Calculated properties

Bi2TiAlO6 (space group R3) by MACE-MPA-0 (machine-learned potential) -> elastic constant C44 40.04 GPa, Poisson's ratio (Hill average) 0.334, longitudinal speed of sound in a polycrystal 4.590 km/s, transverse speed of sound in a polycrystal 2.292 km/s, elastic Debye temperature 333.8 K
monoclinic Ta3Nb4VN8 (space group Cm, monoclinic), +2.4% equibiaxial strain in (001), other strain components zero by GGA-PBEsol -> density of states within about 0.4 eV of the Fermi level 0.141 states/eV per atom, energy relative to the unstrained cell 29.22 meV/atom, mean in-plane stress, positive in tension 17.73 GPa
tetragonal Ba6N2PSb (space group P4/mmm, tetragonal) by PET-OMat-S (machine-learned potential) -> energy of formation -0.69 eV/atom
rhombohedral CdScInO4 (space group R3m, rhombohedral), -1.5% axial strain in the [0001] direction by r²SCAN -> hole mass (harmonic mean over directions) 2.328 m_e